Computed values

Compound & Case & Theory & Remark & Piezoelectric strain constant d33 [pm/V] & Piezoelectric strain constant d31 [pm/V] & Piezoelectric strain constant d32 [pm/V] & Piezoelectric strain constant d15 [pm/V] & Piezoelectric strain constant d24 [pm/V] & Effective d33,f of a film clamped by its substrate, along c [pm/V] \\
\hline
polar orthorhombic Pca2_1 phase of ZrO₂ with 12.5% of its cations replaced by Y clustered on neighbouring sites and 3.12% of its O sites vacant for charge compensation & stress-free, Zr28Y4O62 cell, single domain, axis 1 the long one and 3 along the polarization as counted from fluorite & HSE06 & not checked against measurements; the polar phase is strongly distorted & 1.2 & -1.5 & -2.4 & 1.5 & 11.4 & 0.05 \\